Simulation summary

## zinc-blende GaAs [F-43m], interstitial Ti, net spin 2 μB at charge +2 and 3 μB at charge +1
HSE results
remark: such barriers missed their lab check, and real ones can be far lower
classical electron capture barrier at charge +2 from the configuration coordinate diagram: 1.07 eV
Marcus-theory energy barrier to electron capture, initial charge +2: 0.92 eV
Marcus activation energy for hole capture by the defect in charge state +1: 0.50 eV

## the reaction SiH3Cl* → SiH3* + Cl* on Si-terminated tetragonal WSi2(112) precovered with 12.9 O per nm², 1.24 nm² cell
harmonic transition-state theory on r2SCAN+rVV10//rev-vdW-DF2 results
remark: the same calculation in rev-vdW-DF2 missed its lab check on clean surfaces' barriers; the surface itself rearranges; it may split as it lands; may include a further rebuilding of the surface
log10 of the forward rate constant in s⁻¹ at 200 °C: -4.9
log10 of the forward rate constant in s⁻¹ at 300 °C: -2.0
log10 of the forward rate constant in s⁻¹ at 400 °C: 0.1